Simulation summary

* Mg(tetrazine)2SiF6: VASP (PBE-D3) free diameter at the neck 2.27 Å, binding of CO2 48.4 kJ/mol, binding of C2H2 53.2 kJ/mol, binding of Xe 29.3 kJ/mol